First-principles data

Calculations on the gas-phase reaction MoBr5 + NH3 → MoBr4(NH2) + HBr with PBE0-D3(BJ) (remark: not checked against measurements; the barrier from the reactants' complex may be much higher) yield a HTS − ΣH(separated reactants) at 298 K, one step of 23.3 kJ mol⁻¹ and a ΔS‡ (298 K, 1 bar), one step, relative to separated reactants of -161 J/(mol K).
Calculations on Ru(EtCp)2 adsorbed on amorphous InGaZnO4 with 6.9 OH per nm² (adsorbed as the whole molecule, 0.86 per square nanometre) with RPBE-D3//r²SCAN+rVV10 (remark: not checked against measurements; one small patch, and a learned potential made the glass; the surface is metastable, as it has a lower form) yield an adsorbate binding energy Eb (more negative = stronger binding) of -1.20 eV.
With r²SCAN+rVV10, we obtain for the reaction CHO2* + H* → HCOOH at a full inhibitor layer of HCOOH (bound by HCOOH + OH* → CHO2* + H2O; 4.5 per nm²) on amorphous Al2O3 with 7.2 OH/nm² (simulation cell cross-section 1.11 nm²) (remark: one patch of a glass that a learned potential made; other bonds change too; the slab has a lower form) a Bader partial charge on the reacting Al atom in the transition-state structure of 2.58 e and a Bader partial charge on the reacting H atom in the transition-state structure of 0.67 e.
Calculations on the reaction AlHI* → AlI* + H* on Mo(110) with harmonic transition-state theory on optB88-vdW//rev-vdW-DF2 (remark: the same calculation in rev-vdW-DF2 missed its lab check on barriers; an adsorbate has partly split) yield a 200 °C forward rate constant, log10(k/s⁻¹) of 12.7, a 300 °C forward rate constant, log10(k/s⁻¹) of 12.8 and a 400 °C forward rate constant, log10(k/s⁻¹) of 12.8.
Calculations on the reaction OH* + aniline → NHPh* + H2O (surface group's replacement) on hydroxylated wurtzite ZnO(0001), with 5.6 bridging OH per nm² (1.08 nm² cell) with rev-vdW-DF2//r²SCAN+rVV10 (remark: not checked against measurements; the polar slab has an unscreened field) yield an E_rxn at the most stable site found (separated products vs. separated reactants) of -0.06 eV.
Calculations on an N vacancy with added 2 H near the interface of Si3N4 on Si(001) (0.1 Å from interface 1 on the Si side) with HSE06 (remark: one site in one model; one charge is only metastable; this method missed its lab check) yield a (0/-1) charge transition level above the Si VBM of 1.22 eV.
Calculations on an isolated neutral Ga–Zr atom pair (μ < 0 if Zr is δ−, lowest-energy electronic solution found) with scalar-relativistic r²SCAN yield an electric dipole moment μ(r = 1.3 Å) of 5.55 D, an electric dipole moment μ(r = 1.4 Å) of 5.42 D, an electric dipole moment μ(r = 1.5 Å) of 5.30 D, an electric dipole moment μ(r = 1.6 Å) of 2.39 D, an electric dipole moment μ(r = 1.8 Å) of 1.73 D and an electric dipole moment μ(r = 2 Å) of 1.70 D.
With ωB97X-D3(BJ), we obtain for gaseous Ru(Me-amd)2(CO)2⁺ (doublet, cation of: dicarbonylbis(N,N'-dimethylacetamidinato)ruthenium) a lowest Hirshfeld spin population on one N,N'-dimethylacetamidinato ligand of 0.01, a highest Hirshfeld spin population on one N,N'-dimethylacetamidinato ligand of 0.72, a Hirshfeld spin population per carbonyl ligand (minimum value) of 0.00 and a highest Hirshfeld spin density on any one CO ligand of 0.02.
Calculations on an ordered monolayer of the carboxylic acid C9H18O2 (R-COOH → RCOO* + ½ H2, R = octyl) on clean Co(0001) (3.81 molecules/nm², 1 per cell) with BEEF-vdW on rev-vdW-DF2 geometries (remark: not checked against measurements) yield a reaction energy per molecule relative to the uncoated surface and gas-phase molecules (negative = favorable) of -1.29 eV and a work function of the bare surface of 5.14 eV.
With LAK on r²SCAN geometries, we obtain for a hydroxyl's O at interstitial H (charge -1; with two electrons trapped on metals) in amorphous In-Ga-Zn oxide (In:Ga:Zn = 1:3:2) (remark: such values missed their lab check; a learned potential made the glass; some sites may ionize in a larger cell; some sites include a lasting rearrangement of the glass; most sites are probably less stable than at charge +1) an unsigned ¹⁷O QCC (C_Q), avg. of 21 sites of 5.85 MHz, a ¹⁷O C_Q magnitude (min of 21 sites) of 2.46 MHz, a maximum magnitude of the ¹⁷O quadrupolar coupling constant C_Q over 21 sites of 7.42 MHz, a 1σ spread in the magnitude of C_Q(¹⁷O) across 21 sites of 1.18 MHz, a mean abs(C_Q) of ¹⁷O bonded to 1 Ga and 1 Zn (7 sites) of 6.48 MHz and a size of the quadrupole coupling C_Q of ¹⁷O (mean over the 3 sites where it's bonded to 1 In, 1 Ga and 1 Zn) of 4.61 MHz.
With rev-vdW-DF2, we obtain for the (101) face of ZrAl3 (zirconium trialuminide) (I4/mmm) (outer planes as cut: Al/Al/Al/Al at depths of 0.0/0.5/1.0/1.5 Å, number 1 by rising energy of 2 such terminations, which differ deeper down, axes: 4.0 × 4.0 × 17.3 Å) (remark: not checked against measurements) a surface formation energy (at mid-range chemical potentials) of 1.7 J/m^2, a surface formation energy (Al-poor limit) of 1.9 J/m^2 and a surface formation energy (Al-rich limit) of 1.5 J/m^2.
Calculations on O_i defect in amorphous In-Ga-Zn oxide, cation ratio In:Ga:Zn = 2:1:3 (at a site where it rests at charge 0 as a peroxide ion, with O bonded to In at 2.15 Å, In at 2.27 Å, and O bonded to Zn at 1.93 Å, Zn at 2.07 Å) with HISS (remark: a learned potential made the glass; not checked against measurements, and a related check on crystals missed; a single hole may be bound too weakly; one site in one model) yield a (0/−1) charge transition level below the CBM of 0.34 eV, a (−1/−2) charge transition level below the CBM of 1.48 eV, a (0/−1) charge transition level above the VBM of 2.57 eV and a (−1/−2) charge transition level above the VBM of 1.43 eV.
With HSE06+rVV10 on r²SCAN+rVV10 geometries, we obtain for one Re atom on free-standing graphene with a six-atom hole (one ring) whose 6 rim atoms are replaced by O (remark: not checked against measurements) a through-sheet diffusion barrier from where the atom lands of 0.57 eV.
Calculations on O vacancy in monoclinic HfO2(010) stack with TiN(001) electrodes and 3.7 extra O per nm² (interface 2, m-HfO2 side, 4.3 Å from the electrode's surface plane, site bonded to 4 Hf, 9.4×10¹³ /cm²) with r2SCAN (remark: one site in one model; includes a wider rearrangement of the stack; only its sign was checked against measurements) yield a shift in electron barrier height (positive if the EWF increases) of -0.22 eV.
Calculations on the NH2* adlayer on β-Mo2N(001) (Mo/N termination) (cell cross-section 1.08 nm^2) with rev-vdW-DF2 yield an electron work function at a surface coverage of 10.2 nm⁻² of 3.23 eV, an average QTAIM (Bader) charge per adsorbate at 10.2 nm⁻² of -0.46 e, an electron work function at a surface coverage of 11.1 nm⁻² of 3.42 eV, an average QTAIM (Bader) charge per adsorbate at 11.1 nm⁻² of -0.44 e, an electron work function at a surface coverage of 12.0 nm⁻² of 3.34 eV and an average QTAIM (Bader) charge per adsorbate at 12.0 nm⁻² of -0.44 e.
Calculations on an isolated N adatom on clean Ta-terminated θ-TaN(0001) with RPBE (remark: the same calculation in r2SCAN+rVV10 missed its lab check on barriers) yield a lowest hopping diffusion barrier of 0.554 eV.
With r²SCAN on r²SCAN+rVV10 geometries, we obtain for one N2 molecule in amorphous phase of Ta2O5 (site of lowest insertion energy in one supercell, nearest atom of the unperturbed glass 2.29 Å from its center, tightest contact N–O 2.47 Å) (remark: not checked against measurements; a learned potential made the glass) an incorporation energy E_inc (free-gas reference, negative means bound) of 1.03 eV.
With r²SCAN+rVV10, we obtain for SiMe3F adsorbed on Si(100)-(2×1), with one H on each dimer atom (coverage 0.85 per nm², intact) a deformation energy of the substrate of 0.01 eV, a distortion energy of the adsorbate, E_dist,ads of 0.01 eV, an adsorbate-surface interaction energy relative to the deformed fragments of -0.35 eV and an Ec^nl contribution to E_ads of -0.25 eV.
Calculations on the etch step (*Ge)(*Si)SiH2 + H(g) → (*Ge)SiH3 + *Si• (H• breaking the Si-Si back bond; once the site has reacted with 1 H2) on H-terminated Si0.5Ge0.5(100)-(2×1) with one H per dimer atom (at a site with one Si that starts bonded to H at 1.49, H at 1.49, Si at 2.35 and Ge at 2.39 Å, whose 2.35 Å bond breaks, 1.22 nm² cell) with RPBE//r²SCAN+rVV10 (remark: not checked against measurements; one random arrangement of the alloy) yield a ΔE (separated reactants → product) of -1.02 eV.
Calculations on single Cs atom on defective monolayer h-BN (free-standing, 4-atom vacancy: one B and its three first neighbours) (landing site, 68 atoms in the sheet supercell) with r²SCAN+rVV10 yield an absolute HOMO level on the vacuum scale, atom side of -1.86 eV and a LUMO energy referenced to vacuum at the atom-bearing face of -1.56 eV.
Calculations on gaseous RuI2 with PBE0-D3(BJ) (remark: spin-orbit coupling is treated only roughly) yield a Ru-I bond length (central atom to ligand) of 2.556 Å, an intrinsic atomic orbital partial charge on the central ruthenium of 0.75 e and a net Bader charge on the Ru center of 0.74 e.
With r²SCAN+rVV10 on rescaled PBEsol geometries, we obtain for the solute Si on the (0001) surface of Ru (P63/mmc) (unreconstructed, with the B step (close-packed, with a triangular microfacet), on the vicinal (01-19) surface with terraces 10.5 Å wide on average, between A and B steps in turn, one Si per 8.1 Å of step, relative to Si in place of a top-layer Ru atom in the terrace's middle) (remark: not checked against measurements) a site energy E_site of an impurity substituting for a host Ru atom in the step-edge row of -0.35 eV, a site energy for substitution of a top-layer Ru atom at the foot of the step of 0.71 eV, an energy of the adatom site at the step, with the extra Ru atom at its bulk chemical potential of 0.06 eV and an energy of the terrace adatom site, with the extra Ru atom at its bulk chemical potential of 0.80 eV.
Calculations on interstitial Ti in monoclinic HfO2 (P21/c) (net spin 0 μB at charge 0 and 1 μB at charge -1) with r2SCAN (remark: the spin is unsure; a lower electronic state was found; such barriers missed their lab check, and real ones can be far lower) yield a classical electron capture barrier at charge 0 from the configuration coordinate diagram of 0.13 eV.
With r²SCAN with HSE06 band edges, we obtain for substitutional Fe on the Sr site (Fe_Sr) in cubic STO (remark: less sure for a partly filled d or f shell; the host's gap is unsure; this method missed its lab check) a (+2/+1) charge transition level above the VBM of 1.23 eV, a (+2/+1) charge transition level below the CBM of 2.11 eV, a (+1/0) charge transition level above the VBM of 2.27 eV, a (+1/0) charge transition level below the CBM of 1.07 eV, a (0/−1) charge transition level above the VBM of 3.16 eV and a (0/−1) charge transition level below the CBM of 0.17 eV. In the lab, SrTiO3 (phase not stated) shows a defect level above the valence band of 0.6 eV (for Fe, 973 K, acceptor, approximate).
With r²SCAN+rVV10, we obtain for polar orthorhombic (Pca21) Hf0.5Zr0.5O2 with Al on 6.25% of the cation sites and Ta on 6.25% of the cation sites (stress-free, one quasi-random Hf14Zr14Al2Ta2O64 cell, uniform polarization reversal with the polar and spacer layers swapping roles) (remark: not checked against measurements; another path to the same state is lower) a polarisation switching barrier of 55.2 meV per formula unit.
With rev-vdW-DF2//r²SCAN+rVV10, we obtain for the reaction Ru(tmm)(CO)3 → Ru(tmm)(CO)2* + CO (Ru(tmm)(CO)3 = tricarbonyl(trimethylenemethane)ruthenium) at a full inhibitor layer of butanethiol (bound by BuSH + OH* → C4H9S* + H2O; 3.8 per nm²) on disordered RuO2 layer on Ru(0001), with 3.8 OH per nm² (a model of ruthenium's native oxide) (1.57 nm² cell) (remark: not checked against measurements; its electronic state is in doubt; one patch of a glass that a learned potential made; other bonds change too) an energy of the separated products relative to the separated reactants of 2.05 eV.
With HISS, we obtain for a Ga vacancy near the interface of Al2O3 on GaN(0001) (0.8 Å into the GaN from interface 1, the Ga face, (0001), of GaN against Al2O3, at a site bonded to 3 N + 1 O) (remark: one site in one model; a metastable level in HSE06; the defect moves or rebonds away from this site; includes a wider rearrangement of the stack; not converged with the cell's size; the same calculation in HSE06 missed its lab check) a +2/+1 trap level above the GaN valence band edge of 2.17 eV and a +2/-1 trap level above the GaN valence band edge of 1.97 eV.
Calculations on the reactant complex of the gas-phase protolysis Ir(acac)3 + HCl → Ir(acac)2Cl + Hacac (singlet; Hacac: acetylacetone (enol), acac: acetylacetonate) with ωB97X-D3(BJ) yield a scissile Ir–O bond distance of 2.02 Å, a Mayer bond order of the Ir–O bond broken in the reaction of 1.05, a scissile H–Cl bond distance of 1.31 Å, a Mayer bond order of the H–Cl bond broken in the reaction of 0.91, an Ir–Cl separation for the bond created by the reaction of 4.43 Å and a Mayer bond order of the Ir–Cl bond formed in the reaction of 0.00.
Calculations on WP2 (Cmc21) (r2SCAN structure, axes a < c < b) with r2SCAN yield a (ρ₀λ)_a, constant mean free path of 38.2 ×10⁻¹⁶ Ω m², a ρ₀λ product along b (constant mean free path approximation) of 75.1 ×10⁻¹⁶ Ω m², a product of bulk resistivity and electron mean free path for current along c, with constant mean free path of 31.0 ×10⁻¹⁶ Ω m² and a ρλ product (constant mean free path, from the direction-averaged conductivity) of 41.8 ×10⁻¹⁶ Ω m².
With scalar-relativistic r²SCAN, we obtain for an isolated pair of neutral Cu and Br atoms (lowest electronic state found) an E_HOMO at R = 2 Å of -6.01 eV.
Calculations on the band of the O-H stretch of weakly hydrogen-bonded OH bonded to Si (one mode per cell) at the reacting site before the step O-H* + HfCl4 → O-HfCl3* + HCl on amorphous SiO2 with 4.1 OH per nm² (1.5 nm² cell) with r²SCAN+rVV10 (remark: one small patch, and a learned potential made the glass) yield an average bond length for the stretching mode of 0.966 Å, a longitudinal interatomic force constant (Cartesian IFC) of the bond of 47.7 eV/Å² and a hydrogen-bonding distance r(H···O) of 2.30 Å.
Calculations on the N recoil in AlN (aluminum nitride) (P63mc) (hexagonal wurtzite lattice, struck atom bound to 4 aluminum atoms, cell of 192 atoms at 0 K, a single 39.1 eV recoil in the [-0.37 1 -0.63 0.32] direction, 20° from heading straight for a bonded atom, initial line of flight missing the aluminum atom 1.8 Å ahead by 0.7 Å) with r²SCAN molecular dynamics yield a PKA displacement at t = 2.42 fs of 0.55 Å, a PKA displacement at t = 3.41 fs of 0.75 Å, a PKA displacement at t = 5.59 fs of 1.06 Å, a PKA displacement at t = 7.84 fs of 1.24 Å, a PKA displacement at t = 11.87 fs of 1.57 Å and a PKA displacement at t = 17.14 fs of 2.05 Å.